First-principles data

[Boltzmann equation in r²SCAN] Sr2HfO4 in P4_2/ncm: Wigner coherence term as a fraction of the total lattice thermal conductivity at room temperature (r2SCAN, Boltzmann transport) = 27.50 %, ratio of κ_L in the most conductive direction to that in the least conductive at room temperature (Boltzmann transport, r²SCAN) = 1.80, lowest directional κ_L at room temperature (r2SCAN, phonon BTE) = 1.53 W/mK, average phonon broadening relative to mode frequency at room temperature from the BTE with the r2SCAN functional = 4.76 %, isotropic average of the lattice thermal conductivity at room temperature at the r2SCAN level = 2.35 W/mK
[r2SCAN] KCu3As2 in C2/m: r2SCAN resistivity of a square wire of width 8 nm at room temperature, including any spin-orbit correction = 23.2 micro-ohm cm, τ_Drude (300 K, r2SCAN, SOC-corrected where applicable) = 9.8 fs, phonon contribution to the electrical resistivity at 77 K (Ziman formula) = 7.56 micro-ohm cm, Drude plasma energy at the r2SCAN level, with any correction for the spin-orbit interaction = 3.67 eV, temperature coefficient of the phonon-limited resistivity at room temperature (r2SCAN, with any spin-orbit correction) = 0.347 % per K, r2SCAN electrical resistivity anisotropy ratio (max/min, including any SOC correction) = 13.30
[the Bethe-Salpeter equation for an X-ray absorption spectrum (on r²SCAN's bands)] LiAlSnS4 in I-4: σ_abs at the first S K-edge XAS peak (BSE) = 0.22 Mb
[r2SCAN] AlGeTe3 in R-3: B_0 = 21 GPa
[r²SCAN+rVV10] Zr3Te2 in I4/mmm: mass density = 6.86 g/cm³, energy relative to competing phases = 43 meV/atom, atomization energy per atom = 5.44 eV per atom, DOS at the Fermi level = 0.37 per eV per atom
[HSE06+D3] TlTeSe2 in P-1: computed E_g = 0.00 eV
[r²SCAN, from the Fermi surface] HoPtAl in Pnma: ⟨ω_p⟩ = 3.64 eV
[HSE06 with spin-orbit coupling] CuInSnSe4 in I-4: computed E_g = 1.16 eV; vs experiment: CuInSnSe4 (tetragonal): band gap = 0.71 eV
[MPB, on r²SCAN with the gap of HSE06] Mg3MoO6 in R3: min. wavelength for anomalous dispersion (negative β_2) in a waveguide = 771 nm
[r2SCAN] Sr2GeSe2S2 in Ama2: heat of formation = -1.59 eV per atom
[r2SCAN] Y2PdSb2 in P-4m2: volume per atom = 26.5 Å³ per atom
[r²SCAN+rVV10] Ba7Bi3O2 in I4/mmm: elastic shear modulus = 19 GPa, Young's modulus = 49 GPa